{"compound": "the gas-phase protolysis TaF5 + CH3SH → Ta(CH3S)F4 + HF", "method": "ωB97X-D3(BJ)", "length of the newly formed Ta–S bond in the first product [angstrom]": 2.34, "Ta–S Mayer bond order in the first product (new bond)": 1.27, "Hirshfeld partial charge on the Ta atom of the first product [e]": 0.88, "H-F distance (new bond, second product) [angstrom]": 0.93, "Mayer bond order of the second product's new hydrogen–fluorine bond": 0.97}